When the conversion of cyclo[CH(SiCl)CHCHCHCH]* to cyclo[CH(Si)CHCHCHCH]* + Cl* over Si-terminated t-MoSi2(112) (t = tetragonal) is calculated with harmonic transition-state theory on r²SCAN+rVV10//rev-vdW-DF2 (remark: the same calculation in rev-vdW-DF2 missed its lab check on barriers; the surface itself rearranges), the log10(k1/s⁻¹), forward step, T = 200 °C is 8.3, the log10(k1/s⁻¹), forward step, T = 300 °C is 9.3, the log10(k1/s⁻¹), forward step, T = 400 °C is 9.9 and the log10 of the backward rate constant in site⁻¹ s⁻¹ at 300 °C and unit coverages is 6.8.

When an O atom (neighbours Ga at 1.91 Å (which has 4 O), In at 2.14 Å (5 O), Zn at 2.20 Å (3 O), In at 2.21 Å (4 O); 2.54 Å from the defect) at an O vacancy holding one H (charge +1; as H on metal; the missing O was bonded to 1 In, 1 Ga and 2 Zn; nearest metals Zn at 1.7 Å, Zn at 1.9 Å, Ga at 2.2 Å, In at 2.5 Å and Zn at 3.1 Å) in underdense amorphous InGaZnO4 of density 4.75 g/cm³ is calculated with LAK on r²SCAN geometries (remark: such values missed their lab check; a learned potential made the glass), the electric quadrupole coupling constant C_Q of the O-17 nucleus is 1.96 MHz and the EFG asymmetry parameter η is 0.77.

When MoCl5 adsorbed on a full inhibitor layer of butylphosphonic acid (bound by BuPO3H2 → PC4H10O3* + ½ H2; 5.4 per nm²) on bare copper(111) (1.48 nm² supercell, gas pressure 10 Pa) is calculated with transition-state theory on r²SCAN+rVV10 (remark: not checked against measurements; the adsorbed precursor is ionized, so this holds only at about one per cell; with estimated vibrations), the log10 θ_mol,eq (fractional, non-reactive) at 400 °C is -6.1.

When a 4-atom Bi cluster on bare α-Al2O3(0001) (lowest flat-lying form) is calculated with r²SCAN+rVV10 (remark: the flat form isn't level), the r_min(Bi-Bi) within the cluster is 2.96 Å, the d_min(O_surf) is 2.30 Å, the net Bader charge of the cluster is 0.11 e, the net Hirshfeld spin moment of the cluster is 0.0 Bohr magnetons and the E_adh, frozen free-cluster reference (positive = bound) is 2.56 eV.

When substitutional Ta on the Hf site in m-hafnia (defect charge +1, concentration 1e20 cm⁻³, carrier-phonon scattering not included) is calculated with HSE06 (partly with r²SCAN force constants) + T-matrix and Boltzmann transport (remark: the same calculation in r2SCAN missed its lab check on dopants that give free carriers; the change in the bonds probably reaches beyond the atoms calculated; the host's anharmonic force constants fit less well than usual), the ⟨τph-def⁻¹⟩ at 1.5 THz (mass difference only) is 0.00025 ns⁻¹, the ⟨τph-def⁻¹⟩ at 2 THz (mass difference only) is 0.00097 ns⁻¹, the ⟨τph-def⁻¹⟩ at 3 THz (mass difference only) is 0.0091 ns⁻¹, the ⟨τph-def⁻¹⟩ at 4 THz (mass difference only) is 0.028 ns⁻¹, the ⟨τph-def⁻¹⟩ at 6 THz (mass difference only) is 0.034 ns⁻¹ and the ⟨τph-def⁻¹⟩ at 8 THz (mass difference only) is 0.014 ns⁻¹.

When the band of the twist of NH2 bonded to two Si (mixed with the Mo-N stretch of N bonded to Mo and Si; one mode per cell) at the reacting site before the step N-MoF5* + N2H4 → N-MoF4(NHNH2)* + HF (earlier: MoF6 binds at N-H and loses F as HF; one surface proton had also moved) on β-Si3N4(0001) with 6.0 NH2 and 6.0 NH per nm² (1.5 nm² cell) is calculated with r²SCAN+rVV10 (remark: not checked against measurements), the IR intensity per cell with the field normal to the surface is 46 km/mol.

When the gas-phase dissociative electron attachment e⁻ + SiCl(OMe) → SiCl + OCH3⁻ is calculated with B2GP-PLYP-D3(BJ)//ωB97X-D3(BJ) (remark: not checked against measurements), the thermodynamic energy threshold E_thr at 0 K is 3.30 eV.

We ran CCSD(T)//ωB97X-D3(BJ) on the gas-phase dissociative ionization e⁻ + Ge(O)Me → GeO + CH3⁺ + 2 e⁻ (remark: not checked against measurements) and found that its thermodynamic energy threshold E_thr at 0 K is 10.26 eV.

We ran HSE06 hybrid DFT on substitutional As on the O site in rhombohedral BTO (space group No. 160) (remark: a charge may not be stable; the host's gap is unsure; not checked against measurements) and found that its (0/+1) CTL above the VBM is 2.78 eV, its (0/+1) CTL below the CBM is 1.51 eV, its (-1/0) CTL above the VBM is 2.91 eV and its (-1/0) CTL below the CBM is 1.38 eV.

We ran PBE0-D3(BJ)//ωB97X-D3(BJ) on the gas-phase dissociative electron attachment e⁻ + MoCp2F2 → MoCpF2 + Cp⁻ (remark: not checked against measurements; a ground state's spin is unsure) and found that its thermodynamic energy threshold E_thr at 0 K is 0.66 eV.

When the reaction Hf(NEtMe)4 → C12H31HfN4* + H* (by C-H scission; Hf(NEtMe)4 = tetrakis(ethylmethylamido)hafnium) at a full inhibitor layer of butylphosphonic acid (bound by BuPO3H2 → PC4H10O3* + ½ H2; 5.7 per nm²), less one molecule per cell, on bare ruthenium(0001) (cell footprint 1.57 nm²) is calculated with r²SCAN+rVV10 (remark: not checked against measurements; from a constrained structure, not a true saddle; the reference layer relaxed to a lower form), the apparent activation energy relative to the separated reactants is 2.68 eV, the activation energy from the adsorbed state is 3.37 eV and the ΔETS, inhibited minus uninhibited surface, each at its best site is 6.14 eV.

When As-substituted 2H-WSe2 (P63/mmc, 6.25% of the Se sublattice, 2.0×10²¹ dopants/cm³) (bulk layered compound, periodic impurities in the neutral charge state, lattice vectors from r2SCAN+rVV10 before doping, SOC off) is calculated with r²SCAN on r²SCAN+rVV10 geometries (remark: not checked against measurements; the sampled k-points may miss some valleys), the depth of the Fermi level below the VBM (pristine host, same hole density, compensating jellium) is 0.461 eV.